DFT results

formula; space group; system; theory; remark; result
tetragonal AlNaTe2; I-42d; -; PET-OMat-S (machine-learned potential); doubtful: it relaxed to a cell whose proportions differ from the given one's by over 8%; "Hill shear modulus 7.69 GPa; Young's modulus E in the Hill approximation 20.66 GPa; elastic constant C11 41.53 GPa; elastic constant C12 17.92 GPa; elastic constant C13 19.51 GPa; elastic constant C33 19.66 GPa"
tetragonal DyCd3; I4/mmm; +2.4% uniaxial strain along [110]; GGA-PBEsol; doubtful: the cells may differ in a second way, such as a distortion that only some of them made, so their differences needn't come from the stated change; maximum local spin moment 4.551 Bohr magnetons
tetragonal NbTiPbBaO6; I4/mmm; at 4.5 GPa; PBEsol+DMFT; -; calculated E_g 0.0 eV
trigonal PdCaPO6; P312; on the lattice of BaPdPO6; SevenNet-0 (machine-learned potential); -; "elastic constant C44 4.93 GPa; VRH Poisson's ratio 0.331"
tetragonal AgCo2; I4/mmm; -; GGA-PBEsol; -; magnetic moment per atom 1.1 Bohr magnetons per atom
trigonal AlHgCsF6; P312; -; GGA-PBEsol; -; cell volume per atom 19 Å³/atom
La2RhNiB2N2; P-4m2; -; PET-OMat-S (machine-learned potential); -; formation energy per atom -1.1 eV per atom
SrPb2SnTe4; P4/mmm; -; GGA-PBEsol; -; cell volume per atom 34 Å³/atom
rhombohedral Y2InSc4N7; R-3m; at 4.5 GPa; r²SCAN; -; cell volume per atom 12 Å³/atom
tetragonal Hf4CO; I41md; -; MS-B86bl; -; D(E) averaged from about 0.4 eV below to about 0.4 eV above E_F 0.416 states/eV per atom
rhombohedral TiSiC2; R3m; R3m order with 12% unlike pairs; r²SCAN; -; "calculated density 3.547 g/cm³; average distance from each atom to its closest neighbor 1.941 Å; lattice constant a 3.183 Å; cell length c 64.02 Å"
orthorhombic B4NP2As; Pmm2; -; r2SCAN+D3(BJ); -; d_max from P to its first coordination shell 2.012 Å